Calculated properties

PET-OMat-S (machine-learned potential) run on orthorhombic N2NbV in Pmm2 finished: enthalpy of formation = -1.12 eV/atom
PBE run on cubic PtTiZn2 in Fm-3m finished: minimum optical phonon frequency ω_min at the Γ point (imaginary modes negative) = 109.3 cm^-1
AIREBO (force field) run on cubic C in Fd-3m, -1.5% biaxial strain in the (001) plane (remark: without LO-TO splitting) finished: highest phonon wavenumber at q = 0 (without LO–TO splitting) = 1711 cm^-1; vs experiment: unstrained C (diamond, Fd-3m): highest zone-centre phonon 1332 cm⁻¹ (single crystal, T2g, Raman)
WC run on Se4SnV, ultrathin sheet finished: electronic density of states near the Fermi level (within about 0.2 eV) = 0.469 states/eV per atom, spin polarisation near the Fermi level = 49.13 %, maximum site-projected spin moment = 0.812 μB
rev-vdW-DF2 run on trigonal C3GeSn4 in P3m1 finished: electronic density of states near the Fermi level (within about 0.2 eV) = 0.220 states/eV per atom
HSE06 run on In4Te2SeS in P3m1, -1.5% biaxial strain in the (0001) plane, other dimensions held finished: calculated Eg^dir = 0.755 eV
r2SCAN run on rhombohedral N5Sc4Y in R-3m finished: calculated energy gap = 0.35 eV
PET-OMAD-S (machine-learned potential) run on hexagonal HINi in P63/mmc, +1.5% uniaxial strain along [0001], other dimensions held finished: energy relative to the unstrained structure = 1.809 meV atom⁻¹, applied uniaxial stress (σ > 0 for tension) = 2.200 GPa
PBE run on tetragonal LaO6Pb2Ta in P4/mmm finished: average volume per atom = 16.5 A^3/atom
PBEsol run on hexagonal LaPPb in P-6m2 finished: electronic density of states near the Fermi level (within about 0.2 eV) = 0.488 states/eV per atom, average Fermi velocity = 6.071 10⁵ m/s
PBE run on AgGaO2 in P3m1 (remark: doubtful) finished: electronic density of states near the Fermi level (within about 0.2 eV) = 0.201 states/eV per atom
PBE+U run on cubic FeMgNi4O8 in F-43m finished: average volume per atom = 10.4 A^3/atom